Simulation summary

spinel Y2CdTe4 [Fd-3m] (start: r²SCAN) was studied in GW (G0W0 from r2SCAN), where its calculated band gap equals 1.1 eV. Within r²SCAN, PbMgO3 [R3c] is found to have a volume of 12 Å³/atom.